DFT results

HSE06 on r2SCAN geometries gives a Ga atom (bonded to 5 O; 3.97 Å from the defect) at interstitial H (charge +1; as a hydroxyl; nearest metals Ga at 2.5 Å, Zn at 2.6 Å, Zn at 2.8 Å, In at 2.9 Å and In at 2.9 Å) in amorphous oxide with a metal composition of In:Ga:Zn = 2:3:1 (remark: such values missed their lab check; a learned potential made the glass; the sign means little, as η is near 1) a ⁷¹Ga quadrupolar coupling constant C_Q of 18.4 MHz.
r2SCAN meta-GGA predicts that a Ga atom (bonded to 5 O at 1.91 to 2.05 Å) in amorphous In-Ga oxide (In:Ga = 1:5) (defect-free, quenched sample 3) (remark: such values missed their lab check; a learned potential made the glass) has a ⁷¹Ga quadrupolar coupling constant C_Q of 21.8 MHz and a quadrupolar asymmetry parameter η_Q of 0.22.
LAK on r2SCAN geometries gives a Ga atom (bonded to 5 O; to 4 O without the defect; 3.96 Å from the defect) at interstitial H (charge -1; as H on metal; nearest metals Ga at 1.6 Å, Zn at 2.4 Å, Ga at 2.8 Å, Zn at 2.9 Å and Ga at 3.0 Å) in amorphous oxide with a metal composition of In:Ga:Zn = 1:4:1 (remark: such values missed their lab check; a learned potential made the glass; usually not the lowest form at this charge) a ⁷¹Ga quadrupolar coupling constant C_Q of -12.1 MHz.
r2SCAN meta-GGA predicts that a Ga atom (bonded to 4 O at 1.84 to 1.87 Å) in a-GaZnO (Ga:Zn = 2:1) (defect-free, quenched sample 8) (remark: such values missed their lab check; a learned potential made the glass) has a ⁷¹Ga quadrupolar coupling constant C_Q of 14.0 MHz and a quadrupolar asymmetry parameter η_Q of 0.48.
r2SCAN meta-GGA gives a Ga atom (bonded to 4 O at 1.85 to 1.93 Å) in amorphous Ga-Zn oxide (Ga:Zn = 1:1) (defect-free, quenched sample 4) (remark: such values missed their lab check; a learned potential made the glass; the sign means little, as η is near 1) a ⁷¹Ga quadrupolar coupling constant C_Q of 17.9 MHz and a quadrupolar asymmetry parameter η_Q of 0.92.
r2SCAN meta-GGA predicts that a Ga atom (bonded to 4 O; 2.48 Å from the defect) at interstitial H (charge +1; as a hydroxyl; nearest metals Ga at 2.3 Å, Ga at 2.5 Å, Zn at 2.6 Å, Ga at 2.6 Å and Zn at 3.1 Å) in a-GaZnO (Ga:Zn = 5:1) (remark: such values missed their lab check; a learned potential made the glass) has a ⁷¹Ga quadrupolar coupling constant C_Q of -11.1 MHz and a quadrupolar asymmetry parameter η_Q of 0.58.
r2SCAN meta-GGA predicts that a Ga atom (bonded to 4 O at 1.86 to 1.88 Å) in amorphous In-Ga-Zn oxide (In:Ga:Zn = 1:2:1) (defect-free, quenched sample 7) (remark: such values missed their lab check; a learned potential made the glass) has a ⁷¹Ga quadrupolar coupling constant C_Q of 13.2 MHz and a quadrupolar asymmetry parameter η_Q of 0.63.
LAK on r2SCAN geometries gives a Ga atom (bonded to 5 O; to 4 O without the defect; 3.79 Å from the defect) at an O vacancy with one H 3.0 Å away (charge -1; as H on metal; the missing O was bonded to 3 Ga; the metals nearest to the vacant site are Ga at 1.5 Å, Ga at 1.8 Å, Ga at 2.3 Å, Ga at 3.2 Å and Ga at 3.5 Å) in Ga2O3 with an amorphous structure (remark: such values missed their lab check; a learned potential made the glass; metals trap two of the electrons) a ⁷¹Ga quadrupolar coupling constant C_Q of 16.5 MHz.
LAK on r2SCAN geometries predicts that a Ga atom (bonded to 4 O; 3.94 Å from the defect) at an O vacancy holding one H (charge +1; as H on metal; the missing O was bonded to 2 In and 1 Ga; nearest metals In at 1.9 Å, In at 2.1 Å, Ga at 2.8 Å, Zn at 3.3 Å and Ga at 3.4 Å) in amorphous In-Ga-Zn oxide (In:Ga:Zn = 1:3:2) (remark: such values missed their lab check; a learned potential made the glass) has a ⁷¹Ga quadrupolar coupling constant C_Q of 16.9 MHz.
HSE06 on r2SCAN geometries gives a Ga atom (with a share of the trapped electrons; neighbours O at 1.89, 1.91 and 1.92 Å; nearest metal Zn at 2.45 Å; 3.36 Å from the defect) at interstitial H (charge -1; as a hydroxyl; nearest metals Zn at 2.5 Å, Zn at 2.6 Å, Ga at 2.7 Å, In at 2.9 Å and Zn at 3.0 Å) in amorphous oxide with a metal composition of In:Ga:Zn = 1:1:2 (remark: such values missed their lab check; a learned potential made the glass; metals trap two of the electrons, and in HSE06 such forms are almost never as stable as charge +1; includes a lasting rearrangement of the glass) a ⁷¹Ga quadrupolar coupling constant C_Q of -22.2 MHz and a quadrupolar asymmetry parameter η_Q of 0.34.
LAK on r2SCAN geometries predicts that a Ga atom (bonded to 4 O; 3.08 Å from the defect) at an O vacancy holding two H (charge +2; as one H on metal and a hydroxyl; the missing O was bonded to 3 Ga; nearest metals Ga at 1.9 Å, Ga at 2.0 Å, Ga at 2.4 Å, In at 3.3 Å and Ga at 3.3 Å) in a-InGaO (In:Ga = 1:1) (remark: such values missed their lab check; a learned potential made the glass) has a ⁷¹Ga quadrupolar coupling constant C_Q of 14.2 MHz.
r2SCAN meta-GGA gives a Ga atom (bonded to 4 O at 1.78 to 1.84 Å) in a-InGaO (In:Ga = 1:2) (defect-free, quenched sample 7) (remark: such values missed their lab check; a learned potential made the glass) a ⁷¹Ga quadrupolar coupling constant C_Q of 9.9 MHz and a quadrupolar asymmetry parameter η_Q of 0.54.
r2SCAN meta-GGA predicts that a Ga atom (with a share of the trapped electrons; neighbours O at 1.84, 1.87 and 1.88 Å; nearest metal In at 2.64 Å; 1.71 Å from the defect) at an O vacancy with one H 2.3 Å away (charge -1; as H on metal; the missing O was bonded to 1 In and 2 Ga; the metals nearest to the vacant site are Ga at 1.7 Å, In at 1.7 Å, Ga at 2.2 Å, Zn at 3.2 Å and In at 3.2 Å) in amorphous oxide with a metal composition of In:Ga:Zn = 2:1:1 (remark: such values missed their lab check; a learned potential made the glass; it may ionize in a larger cell; metals trap two of the electrons, and in HSE06 such forms are almost never as stable as charge +1) has a ⁷¹Ga quadrupolar coupling constant C_Q of 17.9 MHz and a quadrupolar asymmetry parameter η_Q of 0.50.
HSE06 on r2SCAN geometries gives a Ga atom (bonded to 5 O at 1.85 to 2.03 Å) in amorphous oxide with a metal composition of In:Ga:Zn = 1:3:6 (defect-free, quenched sample 5) (remark: such values missed their lab check; a learned potential made the glass) a ⁷¹Ga quadrupolar coupling constant C_Q of 15.7 MHz.
r2SCAN meta-GGA gives a Ga atom (bonded to 4 O; 3.69 Å from the defect) at an O vacancy (charge 0; the missing O was bonded to 1 Ga and 3 Zn; nearest metals Ga at 1.6 Å, Zn at 1.7 Å, Zn at 2.6 Å, Zn at 2.8 Å and Ga at 3.2 Å) in amorphous Ga-Zn oxide (Ga:Zn = 1:5) (remark: such values missed their lab check; a learned potential made the glass) a ⁷¹Ga quadrupolar coupling constant C_Q of -12.6 MHz and a quadrupolar asymmetry parameter η_Q of 0.49.
r2SCAN meta-GGA gives a Ga atom (bonded to 4 O; 3.31 Å from the defect) at an O vacancy holding one H (charge -1; as H on metal; the missing O was bonded to 1 In and 2 Zn; nearest metals Zn at 1.8 Å, In at 1.9 Å, Zn at 1.9 Å, In at 3.1 Å and Ga at 3.5 Å) in amorphous In-Ga-Zn oxide (In:Ga:Zn = 3:1:2) (remark: such values missed their lab check; a learned potential made the glass; it may ionize in a larger cell; metals trap two of the electrons, and in HSE06 such forms are almost never as stable as charge +1) a ⁷¹Ga quadrupolar coupling constant C_Q of 19.0 MHz and a quadrupolar asymmetry parameter η_Q of 0.18.
r2SCAN meta-GGA gives a Ga atom (bonded to 4 O; 3.92 Å from the defect) at an O vacancy (charge +2; the missing O was bonded to 4 In; nearest metals In at 2.2 Å, In at 2.5 Å, In at 2.6 Å, In at 2.7 Å and In at 3.1 Å) in amorphous oxide with a metal composition of In:Ga:Zn = 3:1:1 (remark: such values missed their lab check; a learned potential made the glass) a ⁷¹Ga quadrupolar coupling constant C_Q of -12.2 MHz and a quadrupolar asymmetry parameter η_Q of 0.12.
LAK on r2SCAN geometries predicts that a Ga atom (bonded to 5 O; 3.79 Å from the defect) at an O vacancy (charge +2; the missing O was bonded to 2 In and 1 Ga; nearest metals Ga at 2.1 Å, In at 2.4 Å, In at 2.4 Å, In at 3.5 Å and Ga at 3.7 Å) in amorphous oxide with a metal composition of In:Ga:Zn = 3:2:1 (remark: such values missed their lab check; a learned potential made the glass) has a ⁷¹Ga quadrupolar coupling constant C_Q of 24.7 MHz.
LAK on r2SCAN geometries gives a Ga atom (bonded to 4 O; 3.69 Å from the defect) at interstitial H (charge -1; as H on metal; nearest metals In at 1.9 Å, In at 2.0 Å, In at 2.3 Å, Ga at 3.2 Å and In at 3.3 Å) in a-InGaO (In:Ga = 2:1) (remark: such values missed their lab check; a learned potential made the glass; usually not the lowest form at this charge; the sign means little, as η is near 1) a ⁷¹Ga quadrupolar coupling constant C_Q of -15.6 MHz.
LAK on r2SCAN geometries gives a Ga atom (bonded to 4 O; 3.96 Å from the defect) at interstitial H (charge -1; as H on metal; nearest metals Zn at 1.6 Å, Ga at 1.7 Å, Zn at 3.0 Å, Ga at 3.2 Å and In at 3.3 Å) in a-InGaZnO4 cooled at a rate of 3 × 10¹² K/s (remark: such values missed their lab check; a learned potential made the glass; usually not the lowest form at this charge) a ⁷¹Ga quadrupolar coupling constant C_Q of 12.9 MHz.